PBEsol + Landauer transport run on Mg occupying the Al site at the (211) twin boundary in θ-CuAl2, solute coverage of 1.36 nm⁻² (remark: the same calculation in r2SCAN missed its lab check on pure metals' clean boundaries; may include another fault beside the boundary; may not be converged) finished: impurity-induced excess boundary resistance (resistance × area) = 0.050 fΩ m², ASR (area-specific resistance) = 0.917 fΩ m², average probability of electron reflection = 47.5 %, Landauer G/A = 0.5180 ×10¹⁵ S/m²
HSE06 on r2SCAN geometries run on amorphous In-Zn oxide (In:Zn = 5:1), O atom (neighbours In at 2.08 Å (which has 4 O), In at 2.20 Å (5 O), In at 2.23 Å (5 O), In at 2.23 Å (6 O); 2.69 Å from the defect) at an O vacancy holding one H (charge +1; as H on metal; the missing O was bonded to 2 In and 2 Zn; nearest metals Zn at 1.9 Å, In at 2.2 Å, In at 2.3 Å, Zn at 2.7 Å and In at 3.8 Å) (remark: such values missed their lab check; a learned potential made the glass) finished: oxygen-17 quadrupolar coupling C_Q = 1.80 MHz, asymmetry parameter η of the electric field gradient tensor = 0.74
r2SCAN run on an extra Co atom in amorphous Y2O3, charge 0, mean over cells' lowest sites (remark: not checked against measurements; a learned potential made the glass; the glass settled further in some cells) finished: E_sol (ref. bulk Co) = 1.76 eV, dissolution energy with respect to a free Co atom = -2.86 eV
rev-vdW-DF2//r2SCAN+rVV10 run on Pd(111) with its terrace covered by 1.0 F per nm², etch step *PdF + *F → PdF2(g) (the Pd is an adatom, and takes F from the terrace), simulation cell with a 1.05 nm² cross-section parallel to the surface (remark: not checked against measurements; its electronic state is in doubt; the saddle may be that of another motion) finished: activation energy barrier = 0.00 eV, activation energy of the reverse reaction, measured from the adsorbed products = 0.78 eV